TPSS predicts that a neutral vacancy on the O sublattice (4-fold site) in Sr2BiNbO6 (R3) (30-atom host supercell, chemical potentials taken from the elemental phases) has a ΔE_f of 4.52 eV.
MS-B86bl gives In2Al2Ga2Te5Se (Cm) a harmonic average of the effective mass of holes over crystal directions of 0.471 mₑ.